Task: estimate the r2SCAN+rVV10 with HSE06 band edges result for P42/mnm SnO2(100) on P42/mnm MgF2(110).
Answer: valence band lineup (SnO$_2$ measured from MgF$_2$) 2.06 eV and conduction band lineup (SnO$_2$ measured from MgF$_2$) -4.72 eV

Task: estimate the r2SCAN+rVV10 with HSE06 band edges result for the rhombohedral Al$_2$O$_3$ (0001)/trigonal Ge$_2$As$_2$Te$_5$ (0001) interface.
Answer: valence band lineup (Al$_2$O$_3$ measured from Ge$_2$As$_2$Te$_5$) -1.91 eV and conduction band lineup (Al$_2$O$_3$ measured from Ge$_2$As$_2$Te$_5$) 5.83 eV

Q: What does r2SCAN+rVV10 give for the tetragonal AgInS$_2$ (103)/tetragonal CuGaSe$_2$ (103) interface, coincidence cell 3 (remark: not checked against measurements)?
A: The valence band lineup (AgInS$_2$ measured from CuGaSe$_2$) is -0.70 eV and the conduction band lineup (AgInS$_2$ measured from CuGaSe$_2$) is -0.49 eV.